With r²SCAN, we obtain for a neutral ruthenium vacancy defect in RuNi (space group No. 166) (supercell size: 32 atoms) a mean outward shift of the defect site's first shell of neighbours of -0.044 Å and a largest shift of a host atom of 0.072 Å. With GGA-PBE, we obtain for a neutral hafnium vacancy defect (3-fold site) in Hf₂Zr₂N₃ (space group No. 160) (biaxial ε_∥ = -0.8%, (0001) plane in the ordered lattice's basis, cell size 28 atoms) a mean outward shift of the defect site's first shell of neighbours of 0.045 Å and a largest shift of a host atom of 0.105 Å. Calculations on a neutral Ga vacancy (site 2 of 4) in Ga4Al2N5P (space group P3m1) (36-atom cell) with GGA-PBE yield a mean outward shift of the defect site's first shell of neighbours of 0.163 Å and a largest shift of a host atom of 0.351 Å. Calculations on a neutral silicon vacancy defect in HfNiSi (space group No. 119) (biaxial ε_∥ = -0.75%, (001) plane in the ordered lattice's basis, cell size 24 atoms) with GGA-PBE yield a mean outward shift of the defect site's first shell of neighbours of 0.086 Å and a largest shift of a host atom of 0.087 Å.